Computed values

CuAl (space group C2/m, monoclinic) (0.2 at.% excess Al, cell with β = 125°) was studied in r2SCAN + transition-state theory with r2SCAN vibrations (remark: this method missed its lab check on diffusion in compounds; leaves out a mechanism that could be faster; a lower path may exist), where its diffusion activation energy Q in the a direction at 300 °C for net transport of entire formula units (not tracer diffusion) equals 1.89 eV, its log10[Df.u. (cm² s⁻¹)] for net mass transport, not tracer diffusion, at 100 °C, ∥ a equals -26.0, its log10[Df.u. (cm² s⁻¹)] for net mass transport, not tracer diffusion, at 300 °C, ∥ a equals -17.9, its log10[Df.u. (cm² s⁻¹)] for net mass transport, not tracer diffusion, at 400 °C, ∥ a equals -15.3, its frequency factor D0 for net diffusion of complete formula units along [100], not tracer diffusion equals 0.06 cm²/s and its ΔV* for diffusion of whole formula units ∥ a (net transport, not tracer) equals -0.03 atomic volumes.
Os₂Al₃ (space group I4/mmm, tetragonal) (0.2 at.% excess Al) was studied in RPBE + transition-state theory with r2SCAN vibrations (remark: the same calculation in r2SCAN missed its lab check on diffusion in compounds; a lower path may exist; uses lower magnetic states in which it wasn't relaxed), where its Arrhenius activation energy of the basal-plane mass-transport diffusion coefficient of complete formula units (not a tracer coefficient) at 300 °C equals 3.34 eV, its base-10 logarithm of the in-plane (basal) formula-unit diffusion coefficient for net, non-tracer transport, in cm²/s, at 100 °C equals -46.5, its base-10 logarithm of the in-plane (basal) formula-unit diffusion coefficient for net, non-tracer transport, in cm²/s, at 300 °C equals -31.6 and its base-10 logarithm of the in-plane (basal) formula-unit diffusion coefficient for net, non-tracer transport, in cm²/s, at 400 °C equals -27.1.
Within PBEsol + transition-state theory with r2SCAN vibrations, NiSi2 (space group Fm-3m) (stoichiometric crystal) (remark: the same calculation in r2SCAN missed its lab check on diffusion in compounds; which defect holds an off-stoichiometry is unsure; leaves out a mechanism that could be faster) is found to have an Arrhenius activation energy of the mass-transport diffusion coefficient of complete formula units (not a tracer coefficient) at 300 °C of 2.99 eV, a log10 of the mass-transport (not tracer) diffusion coefficient of whole formula units in cm²/s at 100 °C of -38.6, a log10 of the mass-transport (not tracer) diffusion coefficient of whole formula units in cm²/s at 300 °C of -24.6 and a log10 of the mass-transport (not tracer) diffusion coefficient of whole formula units in cm²/s at 400 °C of -20.7.
Pt₂Si (space group I4/mmm, tetragonal) (stoichiometric crystal) was studied in PBEsol + transition-state theory with r2SCAN vibrations (remark: the same calculation in r2SCAN missed its lab check on diffusion in compounds; a lower path may exist), where its Arrhenius activation energy of the basal-plane mass-transport diffusion coefficient of complete formula units (not a tracer coefficient) at 300 °C equals 3.52 eV, its base-10 logarithm of the in-plane (basal) formula-unit diffusion coefficient for net, non-tracer transport, in cm²/s, at 100 °C equals -49.1, its base-10 logarithm of the in-plane (basal) formula-unit diffusion coefficient for net, non-tracer transport, in cm²/s, at 300 °C equals -32.5 and its base-10 logarithm of the in-plane (basal) formula-unit diffusion coefficient for net, non-tracer transport, in cm²/s, at 400 °C equals -27.9.
Within r2SCAN + transition-state theory with r2SCAN vibrations, NbSi₂ (space group P6₂22, hexagonal) (0.2 at.% excess Nb) (remark: this method missed its lab check on diffusion in compounds; a lower path may exist) is found to have an activation energy for net-transport (non-tracer) diffusion of whole formula units along the c axis at 300 °C of 2.16 eV, a log10 Dc of whole formula units (Dc in cm²/s, net transport along c, not tracer) at 100 °C of -31.9, a log10 Dc of whole formula units (Dc in cm²/s, net transport along c, not tracer) at 300 °C of -21.7, a log10 Dc of whole formula units (Dc in cm²/s, net transport along c, not tracer) at 400 °C of -18.9, a pre-exponential factor of the net-transport (non-tracer) diffusion coefficient of whole formula units along the c axis of 0.002 cm²/s and a pressure-derived activation volume Va of the formula-unit mass-transport diffusivity (non-tracer), along [001] of 0.76 atomic volumes.
Rh₂Si (space group Pnma, orthorhombic) (0.2 at.% excess Si) was studied in r2SCAN + transition-state theory with r2SCAN vibrations (remark: this method missed its lab check on diffusion in compounds; a lower path may exist), where its diffusion activation energy Q in the a direction at 300 °C for net transport of entire formula units (not tracer diffusion) equals 2.05 eV, its log10[Df.u. (cm² s⁻¹)] for net mass transport, not tracer diffusion, at 100 °C, ∥ a equals -30.3, its log10[Df.u. (cm² s⁻¹)] for net mass transport, not tracer diffusion, at 300 °C, ∥ a equals -20.7, its log10[Df.u. (cm² s⁻¹)] for net mass transport, not tracer diffusion, at 400 °C, ∥ a equals -18.0, its frequency factor D0 for net diffusion of complete formula units along [100], not tracer diffusion equals 0.002 cm²/s and its ΔV* for diffusion of whole formula units ∥ a (net transport, not tracer) equals 0.89 atomic volumes.
Mo₅Si₃ (space group I4/mcm, tetragonal) (0.2 at.% excess Mo) was studied in RPBE + transition-state theory with r2SCAN vibrations (remark: the same calculation in r2SCAN missed its lab check on diffusion in compounds; a lower path may exist), where its Arrhenius activation energy of the basal-plane mass-transport diffusion coefficient of complete formula units (not a tracer coefficient) at 300 °C equals 4.86 eV, its base-10 logarithm of the in-plane (basal) formula-unit diffusion coefficient for net, non-tracer transport, in cm²/s, at 100 °C equals -65.9, its base-10 logarithm of the in-plane (basal) formula-unit diffusion coefficient for net, non-tracer transport, in cm²/s, at 300 °C equals -43.0 and its base-10 logarithm of the in-plane (basal) formula-unit diffusion coefficient for net, non-tracer transport, in cm²/s, at 400 °C equals -36.6.
Al₄Ca (space group I4/mmm, tetragonal) (0.2 at.% excess Ca) was studied in r2SCAN + transition-state theory with r2SCAN vibrations (remark: this method missed its lab check on diffusion in compounds; a lower path may exist), where its Arrhenius activation energy of the basal-plane mass-transport diffusion coefficient of complete formula units (not a tracer coefficient) at 300 °C equals 1.46 eV, its base-10 logarithm of the in-plane (basal) formula-unit diffusion coefficient for net, non-tracer transport, in cm²/s, at 100 °C equals -23.0, its base-10 logarithm of the in-plane (basal) formula-unit diffusion coefficient for net, non-tracer transport, in cm²/s, at 300 °C equals -16.1, its base-10 logarithm of the in-plane (basal) formula-unit diffusion coefficient for net, non-tracer transport, in cm²/s, at 400 °C equals -14.1, its frequency factor for net diffusion of entire formula units perpendicular to the c axis (not tracer diffusion) equals 0.0007 cm²/s and its activation volume of the effective mass-transport diffusion coefficient of complete formula units, non-tracer, ⊥ c equals 0.68 atomic volumes.
CaSi₂ (space group R3̄m, rhombohedral) (0.2 at.% excess Ca) was studied in PBEsol + transition-state theory with r2SCAN vibrations (remark: the same calculation in r2SCAN missed its lab check on diffusion in compounds; a lower path may exist), where its activation energy for net-transport (non-tracer) diffusion of whole formula units along the c axis at 300 °C equals 4.63 eV, its log10 Dc of whole formula units (Dc in cm²/s, net transport along c, not tracer) at 100 °C equals -61.2, its log10 Dc of whole formula units (Dc in cm²/s, net transport along c, not tracer) at 300 °C equals -39.3 and its log10 Dc of whole formula units (Dc in cm²/s, net transport along c, not tracer) at 400 °C equals -33.3.
Within r2SCAN + transition-state theory with r2SCAN vibrations, Ni₃Si (space group Pm3̄m, cubic) (stoichiometric crystal) (remark: this method missed its lab check on diffusion in compounds; uses lower magnetic states in which it wasn't relaxed) is found to have an Arrhenius activation energy of the mass-transport diffusion coefficient of complete formula units (not a tracer coefficient) at 300 °C of 3.45 eV, a log10 of the mass-transport (not tracer) diffusion coefficient of whole formula units in cm²/s at 100 °C of -45.7, a log10 of the mass-transport (not tracer) diffusion coefficient of whole formula units in cm²/s at 300 °C of -29.4, a log10 of the mass-transport (not tracer) diffusion coefficient of whole formula units in cm²/s at 400 °C of -24.9, a frequency factor D0 for net diffusion of complete formula units, not tracer diffusion of 9 cm²/s and an activation volume ΔV* of the net-transport diffusion coefficient of complete formula units (not a tracer coefficient) of 1.02 atomic volumes.
Within PBEsol + transition-state theory with r2SCAN vibrations, ZrSi (space group Cmcm, orthorhombic) (0.2 at.% excess Si) (remark: the same calculation in r2SCAN missed its lab check on diffusion in compounds; a lower path may exist) is found to have a diffusion activation energy Q in the a direction at 300 °C for net transport of entire formula units (not tracer diffusion) of 4.42 eV, a log10[Df.u. (cm² s⁻¹)] for net mass transport, not tracer diffusion, at 100 °C, ∥ a of -61.0, a log10[Df.u. (cm² s⁻¹)] for net mass transport, not tracer diffusion, at 300 °C, ∥ a of -40.2 and a log10[Df.u. (cm² s⁻¹)] for net mass transport, not tracer diffusion, at 400 °C, ∥ a of -34.4.
Within r2SCAN + transition-state theory with r2SCAN vibrations, ScSi (space group Cmcm, orthorhombic) (0.2 at.% excess Sc) (remark: this method missed its lab check on diffusion in compounds; a lower path may exist) is found to have an activation energy for net-transport (non-tracer) diffusion of whole formula units along the c axis at 300 °C of 1.97 eV, a log10 Dc of whole formula units (Dc in cm²/s, net transport along c, not tracer) at 100 °C of -30.1, a log10 Dc of whole formula units (Dc in cm²/s, net transport along c, not tracer) at 300 °C of -20.8, a log10 Dc of whole formula units (Dc in cm²/s, net transport along c, not tracer) at 400 °C of -18.3, a pre-exponential factor of the net-transport (non-tracer) diffusion coefficient of whole formula units along the c axis of 0.0003 cm²/s and a pressure-derived activation volume Va of the formula-unit mass-transport diffusivity (non-tracer), along [001] of 0.29 atomic volumes.
Within r2SCAN + transition-state theory with r2SCAN vibrations, Ta₂Si (space group I4/mcm, tetragonal) (0.2 at.% excess Ta) (remark: this method missed its lab check on diffusion in compounds; a lower path may exist) is found to have an activation energy for net-transport (non-tracer) diffusion of whole formula units along the c axis at 300 °C of 2.50 eV, a log10 Dc of whole formula units (Dc in cm²/s, net transport along c, not tracer) at 100 °C of -37.2, a log10 Dc of whole formula units (Dc in cm²/s, net transport along c, not tracer) at 300 °C of -25.4, a log10 Dc of whole formula units (Dc in cm²/s, net transport along c, not tracer) at 400 °C of -22.1, a pre-exponential factor of the net-transport (non-tracer) diffusion coefficient of whole formula units along the c axis of 0.0004 cm²/s and a pressure-derived activation volume Va of the formula-unit mass-transport diffusivity (non-tracer), along [001] of 0.29 atomic volumes.
Within RPBE + transition-state theory with r2SCAN vibrations, Al3Ni (space group Pnma) (0.2 at.% excess Ni) (remark: the same calculation in r2SCAN missed its lab check on diffusion in compounds; leaves out a mechanism that could be faster; a lower path may exist) is found to have an Ea of the formula-unit net-transport diffusivity (not tracer) at 300 °C, ∥ b of 1.63 eV, a base-10 logarithm of the formula-unit diffusion coefficient for net, non-tracer transport along [010], in cm²/s, at 100 °C of -23.9, a base-10 logarithm of the formula-unit diffusion coefficient for net, non-tracer transport along [010], in cm²/s, at 300 °C of -16.2 and a base-10 logarithm of the formula-unit diffusion coefficient for net, non-tracer transport along [010], in cm²/s, at 400 °C of -14.1.
Within r2SCAN + transition-state theory with r2SCAN vibrations, YSi (space group Cmcm) (0.2 at.% excess Si) (remark: this method missed its lab check on diffusion in compounds; a lower path may exist) is found to have an activation energy for net-transport (non-tracer) diffusion of whole formula units along the c axis at 300 °C of 2.63 eV, a log10 Dc of whole formula units (Dc in cm²/s, net transport along c, not tracer) at 100 °C of -37.8, a log10 Dc of whole formula units (Dc in cm²/s, net transport along c, not tracer) at 300 °C of -25.4, a log10 Dc of whole formula units (Dc in cm²/s, net transport along c, not tracer) at 400 °C of -22.0, a pre-exponential factor of the net-transport (non-tracer) diffusion coefficient of whole formula units along the c axis of 0.005 cm²/s and a pressure-derived activation volume Va of the formula-unit mass-transport diffusivity (non-tracer), along [001] of 0.17 atomic volumes.
Within RPBE + transition-state theory with r2SCAN vibrations, IrSi (space group Pnma, orthorhombic) (0.2 at.% excess Si) (remark: the same calculation in r2SCAN missed its lab check on diffusion in compounds; the perfect crystal would probably distort at 0 K; a lower path may exist; the crystal distorts easily, so it may depend on the cell; may not be converged with the cell's size) is found to have an Ea of the formula-unit net-transport diffusivity (not tracer) at 300 °C, ∥ b of 2.25 eV, a base-10 logarithm of the formula-unit diffusion coefficient for net, non-tracer transport along [010], in cm²/s, at 100 °C of -37.0, a base-10 logarithm of the formula-unit diffusion coefficient for net, non-tracer transport along [010], in cm²/s, at 300 °C of -26.3 and a base-10 logarithm of the formula-unit diffusion coefficient for net, non-tracer transport along [010], in cm²/s, at 400 °C of -23.4.
Within PBEsol + transition-state theory with r2SCAN vibrations, Cu₃Al (space group Pmmn, orthorhombic) (stoichiometric crystal, with the a axis shorter than b) (remark: the same calculation in r2SCAN missed its lab check on diffusion in compounds; leaves out a mechanism that could be faster; a lower path may exist) is found to have an Ea of the formula-unit net-transport diffusivity (not tracer) at 300 °C, ∥ b of 2.16 eV, a base-10 logarithm of the formula-unit diffusion coefficient for net, non-tracer transport along [010], in cm²/s, at 100 °C of -30.0, a base-10 logarithm of the formula-unit diffusion coefficient for net, non-tracer transport along [010], in cm²/s, at 300 °C of -19.8 and a base-10 logarithm of the formula-unit diffusion coefficient for net, non-tracer transport along [010], in cm²/s, at 400 °C of -17.0.
Within r2SCAN + transition-state theory with r2SCAN vibrations, Pd₂Si (space group P6̄2m, hexagonal) (stoichiometric crystal) (remark: this method missed its lab check on diffusion in compounds; the crystal distorts easily, so it may depend on the cell; a lower path may exist) is found to have an activation energy for net-transport (non-tracer) diffusion of whole formula units along the c axis at 300 °C of 1.70 eV and a pressure-derived activation volume Va of the formula-unit mass-transport diffusivity (non-tracer), along [001] of 0.78 atomic volumes.
ZrAl (space group Cmcm, orthorhombic) (stoichiometric crystal) was studied in PBEsol + transition-state theory with r2SCAN vibrations (remark: the same calculation in r2SCAN missed its lab check on diffusion in compounds; a lower path may exist), where its diffusion activation energy Q in the a direction at 300 °C for net transport of entire formula units (not tracer diffusion) equals 4.40 eV, its log10[Df.u. (cm² s⁻¹)] for net mass transport, not tracer diffusion, at 100 °C, ∥ a equals -59.5, its log10[Df.u. (cm² s⁻¹)] for net mass transport, not tracer diffusion, at 300 °C, ∥ a equals -38.8 and its log10[Df.u. (cm² s⁻¹)] for net mass transport, not tracer diffusion, at 400 °C, ∥ a equals -33.0.
HfSi₂ (space group Cmcm, orthorhombic) (0.2 at.% excess Hf) was studied in r2SCAN + transition-state theory with r2SCAN vibrations (remark: this method missed its lab check on diffusion in compounds; a lower path may exist), where its diffusion activation energy Q in the a direction at 300 °C for net transport of entire formula units (not tracer diffusion) equals 2.88 eV, its log10[Df.u. (cm² s⁻¹)] for net mass transport, not tracer diffusion, at 100 °C, ∥ a equals -45.2, its log10[Df.u. (cm² s⁻¹)] for net mass transport, not tracer diffusion, at 300 °C, ∥ a equals -31.6, its log10[Df.u. (cm² s⁻¹)] for net mass transport, not tracer diffusion, at 400 °C, ∥ a equals -27.8, its frequency factor D0 for net diffusion of complete formula units along [100], not tracer diffusion equals 6e-07 cm²/s and its ΔV* for diffusion of whole formula units ∥ a (net transport, not tracer) equals -1.25 atomic volumes.
HfAl (space group Cmcm, orthorhombic) (0.2 at.% excess Al) was studied in r2SCAN + transition-state theory with r2SCAN vibrations (remark: this method missed its lab check on diffusion in compounds; a lower path may exist), where its activation energy for net-transport (non-tracer) diffusion of whole formula units along the c axis at 300 °C equals 4.02 eV, its log10 Dc of whole formula units (Dc in cm²/s, net transport along c, not tracer) at 100 °C equals -56.8, its log10 Dc of whole formula units (Dc in cm²/s, net transport along c, not tracer) at 300 °C equals -38.1, its log10 Dc of whole formula units (Dc in cm²/s, net transport along c, not tracer) at 400 °C equals -32.8, its pre-exponential factor of the net-transport (non-tracer) diffusion coefficient of whole formula units along the c axis equals 0.002 cm²/s and its pressure-derived activation volume Va of the formula-unit mass-transport diffusivity (non-tracer), along [001] equals 1.03 atomic volumes.
Ni₅Al₃ (space group Cmmm, orthorhombic) (0.2 at.% excess Al, with the a axis shorter than b) was studied in PBEsol + transition-state theory with r2SCAN vibrations (remark: the same calculation in r2SCAN missed its lab check on diffusion in compounds; a lower path may exist), where its activation energy for net-transport (non-tracer) diffusion of whole formula units along the c axis at 300 °C equals 2.85 eV, its log10 Dc of whole formula units (Dc in cm²/s, net transport along c, not tracer) at 100 °C equals -39.9, its log10 Dc of whole formula units (Dc in cm²/s, net transport along c, not tracer) at 300 °C equals -26.8 and its log10 Dc of whole formula units (Dc in cm²/s, net transport along c, not tracer) at 400 °C equals -23.0.
Within PBEsol + transition-state theory with r2SCAN vibrations, Al₃Nb (space group I4/mmm, tetragonal) (stoichiometric crystal, D022 structure) (remark: the same calculation in r2SCAN missed its lab check on diffusion in compounds; leaves out a mechanism that could be faster; a lower path may exist) is found to have an Arrhenius activation energy of the basal-plane mass-transport diffusion coefficient of complete formula units (not a tracer coefficient) at 300 °C of 4.70 eV, a base-10 logarithm of the in-plane (basal) formula-unit diffusion coefficient for net, non-tracer transport, in cm²/s, at 100 °C of -63.1, a base-10 logarithm of the in-plane (basal) formula-unit diffusion coefficient for net, non-tracer transport, in cm²/s, at 300 °C of -41.0 and a base-10 logarithm of the in-plane (basal) formula-unit diffusion coefficient for net, non-tracer transport, in cm²/s, at 400 °C of -34.8.
CuAl₂ (space group I4/mcm, tetragonal) (stoichiometric crystal) was studied in PBEsol + transition-state theory with r2SCAN vibrations (remark: the same calculation in r2SCAN missed its lab check on diffusion in compounds; a lower path may exist), where its activation energy for net-transport (non-tracer) diffusion of whole formula units along the c axis at 300 °C equals 1.91 eV, its log10 Dc of whole formula units (Dc in cm²/s, net transport along c, not tracer) at 100 °C equals -27.1, its log10 Dc of whole formula units (Dc in cm²/s, net transport along c, not tracer) at 300 °C equals -18.1 and its log10 Dc of whole formula units (Dc in cm²/s, net transport along c, not tracer) at 400 °C equals -15.6.